Simulation summary

compound & symmetry & method & result \\
\hline
GaPd2SrSb & P4/nmm & r²SCAN & modulus of the gallium nuclear quadrupole coupling e²Qq/h 19.5 MHz; highest NQR transition frequency for Ga 9.77 MHz; EFG tensor eigenvalue V_zz for Sb 7.42 ×10²¹ V/m²; Sb quadrupolar asymmetry parameter η_Q 0.00; modulus of the antimony nuclear quadrupole coupling e²Qq/h 97.4 MHz; highest NQR transition frequency for Sb 29.2 MHz \\
MoTi2Ge & P4/mmm & r²SCAN & modulus of the molybdenum nuclear quadrupole coupling e²Qq/h 3.84 MHz; highest NQR transition frequency for Mo 1.15 MHz; EFG tensor eigenvalue V_zz for Ge 1.23 ×10²¹ V/m²; Ge quadrupolar asymmetry parameter η_Q 0.00; modulus of the germanium nuclear quadrupole coupling e²Qq/h 5.82 MHz; highest NQR transition frequency for Ge 0.970 MHz \\
Ni5ZrSb & P4/mmm & r²SCAN & modulus of the antimony nuclear quadrupole coupling e²Qq/h 14.0 MHz; highest NQR transition frequency for Sb 4.21 MHz \\
Ba4BiSbO8 & Cmmm & r²SCAN & modulus of the antimony nuclear quadrupole coupling e²Qq/h 9.62 MHz; highest NQR transition frequency for Sb 2.73 MHz \\
CuBa2F6 & C2/m & r²SCAN+U & modulus of the copper nuclear quadrupole coupling e²Qq/h 127 MHz; highest NQR transition frequency for Cu 63.5 MHz \\
Cr2ScB6 & P6/mmm & r²SCAN & modulus of the chromium nuclear quadrupole coupling e²Qq/h 7.21 MHz; highest NQR transition frequency for Cr 3.60 MHz; EFG tensor eigenvalue V_zz for B -0.69 ×10²¹ V/m²; B quadrupolar asymmetry parameter η_Q 0.83; modulus of the boron nuclear quadrupole coupling e²Qq/h 0.682 MHz; highest NQR transition frequency for B 0.378 MHz \\
PdAsS & Pca21 & r²SCAN & modulus of the sulfur nuclear quadrupole coupling e²Qq/h 12.4 MHz; highest NQR transition frequency for S 6.24 MHz \\
NaPd5As2 & Immm & r²SCAN & modulus of the arsenic nuclear quadrupole coupling e²Qq/h 86.6 MHz; highest NQR transition frequency for As 45.6 MHz \\
C4H6ClLiN2 & Pca21 & r²SCAN+rVV10 & modulus of the chlorine nuclear quadrupole coupling e²Qq/h 4.36 MHz; highest NQR transition frequency for Cl 2.47 MHz \\
RbLaSiTe4 & P21/m & r²SCAN+rVV10 & modulus of the lanthanum nuclear quadrupole coupling e²Qq/h 41.5 MHz; highest NQR transition frequency for La 8.37 MHz; EFG tensor eigenvalue V_zz for Si -0.47 ×10²¹ V/m²; Si quadrupolar asymmetry parameter η_Q 0.84 \\
Fe2CoRbBr8 & P1 & r²SCAN+U+rVV10 & modulus of the cobalt nuclear quadrupole coupling e²Qq/h 79.3 MHz; highest NQR transition frequency for Co 17.0 MHz \\
Al2PtIrNi2Zr2 & P-4m2 & r²SCAN & modulus of the aluminum nuclear quadrupole coupling e²Qq/h 1.39 MHz; highest NQR transition frequency for Al 0.417 MHz \\
In5Pd4Ba2 & Fmmm & r²SCAN & modulus of the palladium nuclear quadrupole coupling e²Qq/h 48.7 MHz; highest NQR transition frequency for Pd 14.6 MHz \\
Al2SrO4 & Ama2 & r²SCAN & modulus of the aluminum nuclear quadrupole coupling e²Qq/h 2.43 MHz; highest NQR transition frequency for Al 0.695 MHz \\
AlGaSe3 & Cmc21 & r²SCAN+rVV10 & modulus of the aluminum nuclear quadrupole coupling e²Qq/h 1.79 MHz; highest NQR transition frequency for Al 0.507 MHz \\
Fr2SeBr4 & I4/mmm & r²SCAN+rVV10 & modulus of the bromine nuclear quadrupole coupling e²Qq/h 293 MHz; highest NQR transition frequency for Br 147 MHz \\